Simulation summary

low-density a-InGaZnO<sub>4</sub> (ρ = 5.24 g/cm³), O atom (bonded to 1 In, 2 Ga and 1 Zn at 1.93 to 2.27 Å), defect-free, quenched sample 3; LAK on r2SCAN geometries (remark: such values missed their lab check; a learned potential made the glass); C_Q (e²qQ/h) of ¹⁷O 1.03 MHz